First-principles data

1. tungsten chromium telluride (WCrTe<sub>4</sub>) (space group P-6m2): optB88-vdW (remark: doubtful: the run may have ended in a false, metastable or unconverged electronic or spin state) density of states within about 0.2 eV of the Fermi energy 0.369 states/eV per atom, spin polarization around the Fermi energy 82.45 %, maximum local spin moment 2.556 μB
2. tungsten tin selenide (WSnSe<sub>4</sub>) (space group P3m1): rSCAN density of states within about 0.2 eV of the Fermi energy 0.257 states/eV per atom